Calculations on the Ge–Fe complex (Ge(Si)–Fe(i)) in silicon-I (charge +1, spin 3/2, about Cs symmetry, nucleus: Si with 4 Si at 2.33 to 2.39 Å and 1 Fe at 2.47 Å, 2.47 Å from the atom with the most spin) with hybrid DFT (HSE06) (remark: the isotropic part lacks core polarization) yield a ²⁹Si Fermi contact term of 5.11 MHz and a silicon-29 dipolar hyperfine coupling constant (A∥ − A_iso)/2 of 0.96 MHz.

Calculations on Pt at an interstitial site in α-quartz silica (#154) (charge +1, spin 1/2, about C2 symmetry, nucleus: Si with 4 O at 1.59 to 1.67 Å, 2.78 Å from the atom with the most spin, mean of 2 alike) with hybrid DFT (HSE06) (remark: the isotropic part lacks core polarization) yield a ²⁹Si Fermi contact term of 2.87 MHz and a silicon-29 dipolar hyperfine coupling constant (A∥ − A_iso)/2 of -0.44 MHz.

With PBEsol on HSE06 geometries, we obtain for a vacant C site in 4H-silicon carbide (#186) (4H polytype, charge +1, spin 1/2, on the quasi-cubic site of C, about Cs symmetry, nucleus: Si with 4 C at 1.88 to 1.90 Å, 3.03 Å from the atom with the most spin, mean of 2 alike) (remark: the isotropic part lacks core polarization) a ²⁹Si Fermi contact term of -14.8 MHz and a silicon-29 dipolar hyperfine coupling constant (A∥ − A_iso)/2 of -1.66 MHz.